Calculated properties

compound, case, theory, remark, initial-state Zn 1s binding-energy shift (relative to its element's mean in the defect-free film) [eV], initial-state Zn 1s binding-energy shift (relative to the same atom without the defect) [eV]
amorphous Ga-Zn oxide (Ga:Zn = 1:5), "Zn atom (bonded to 4 O; 3.54 Å from the defect) at an O vacancy holding two H (charge +2; as one H on metal and a hydroxyl; the missing O was bonded to 4 Zn; nearest metals Zn at 1.9 Å, Zn at 2.0 Å, Zn at 2.4 Å, Zn at 2.7 Å and Zn at 3.5 Å)", DFT (r2SCAN), "not checked against measurements; a learned potential made the glass; without the cell's charged background, about 0.2 eV higher per unit of positive charge; with the core hole its sign may differ", -0.09, 0.12